DFT results

Compound, Symmetry, System, Functional, Remark, Result
reactant complex of the gas-phase reaction CH3C(O)OH + Si(O)(OSiH3)2 → Si(OH)(OSiH3)2(OC(O)(CH3)), -, "singlet; second reactant: a molecular model of a silanone, which is an Si=O; surface modeled: silica", r2SCAN-D4//ωB97X-D3(BJ), not checked against measurements, enthalpy relative to the separated reactants at 298 K -131.4 kJ/mol
2H-MoS2, P63/mmc, "interstitial Cl, in the growth that favours it most, with chemical potentials relative to the elements of -1.2 eV for Cl", r2SCAN+rVV10 with HSE06 band edges, a lower state may be missing; not converged with the cell's size; not checked against measurements, "E_f(q = +1, EF = E_VBM) 3.36 eV; E_f(q = -1, EF = E_VBM) 4.45 eV; formation energy ΔEf with the Fermi level at the center of the bandgap 3.71 eV"
"ZnO(0001) (wurtzite, hydroxylated, 5.6 bridging OH/nm²)", -, "S atom (in C2H5S; bonded to C, and to 2 Zn of the surface) of the adsorbed product of the step OH* + EtSH → SEt* + H2O, at a coverage of 0.92/nm²", r2SCAN on r2SCAN+rVV10 geometries, the slab has an unscreened polarization field; the product may have lower forms, "S Bader charge (ground state) -0.54 e; final-state Bader charge of S, including the core-hole charge -0.32 e; screening electrons gained by the adsorbate with the core hole (Bader count, which overstates charge transfer) 0.37"
N2H4 adsorbed on the Ru(0001) surface with 1.9 preadsorbed EtCp ligands per nm², -, periodic surface cell of 1.59 square nanometres, rev-vdW-DF2, -, closest N(ads)–Ru(surf) contact 2.20 angstrom; intramolecular N–H bond length of the adsorbed species 1.03 angstrom; adsorbate N–N bond length 1.47 angstrom
shorted MFM stack of TaN(110)/o-Hf0.5Zr0.5O2(001) (Pca21)/TaN(110), -, "8 cation planes thick, ordered alloy, rock-salt TaN strained to fit the film, abrupt single-domain model, polarization counted from cubic fluorite, at the interface that the polarization points toward", r2SCAN+rVV10, not checked against measurements; the film reconstructed here, number of contacts per unit area between film Hf and electrode Ta atoms 13.9 per nm²; shortest Hf(film)–Ta(electrode) distance 2.88 angstrom; mean interfacial bond length between film Hf and electrode Ta 3.47 angstrom
CH3CHOH on Br-precovered Mo(110) (5.3 Br/nm²), -, periodic surface cell of 1.12 square nanometres, rev-vdW-DF2, "the layer rearranges into a higher form than its reference, and a lower one may exist", closest C(ads)–Mo(surf) contact 2.29 angstrom; closest H(ads)–Mo(surf) contact 1.96 angstrom; closest O(ads)–Mo(surf) contact 2.28 angstrom; longest intra-adsorbate C-H bond length 1.16 angstrom; adsorbate C–C bond length 1.52 angstrom; intramolecular C–O bond length of the adsorbed species 1.50 angstrom
"dried amorphous SiO2, with strained, exposed Si and 1.4 free OH per nm²", -, "C atom (bonded to H and 2 C; one of 4 alike) of intact adsorbed benzotriazole, coverage 0.69 per nm²", r2SCAN ΔSCF on r2SCAN+rVV10 geometries, "not checked against measurements; one small patch, and a learned potential made the glass; the surface is metastable, as it has a lower form", "core-level C 1s binding-energy shift (relative to C bonded to H and 2 C in gaseous benzotriazole, 1.38 and 1.40 Å from its heavy neighbours) 0.80 eV; initial-state part of the C 1s shift (relative to C bonded to H and 2 C in gaseous benzotriazole, 1.38 and 1.40 Å from its heavy neighbours) 1.51 eV; final-state (screening) part of the C 1s shift (relative to C bonded to H and 2 C in gaseous benzotriazole, 1.38 and 1.40 Å from its heavy neighbours) -0.71 eV"
gaseous HfI(NMe2), -, name: (dimethylamido)iodohafnium, binary-encounter-Bethe (BEB) theory on Hartree-Fock orbitals with an ωB97M-V threshold, not checked against measurements; Hartree-Fock's electronic state may differ from DFT's, "σ_ion (total, electron impact, 50 eV) 17.6 Å²; σ_ion (total, electron impact, 70 eV) 17.8 Å²; σ_ion (total, electron impact, 100 eV) 16.8 Å²; σ_ion (total, electron impact, 200 eV) 12.8 Å²; σ_ion (total, electron impact, 500 eV) 7.29 Å²; σ_ion (total, electron impact, 1000 eV) 4.37 Å²"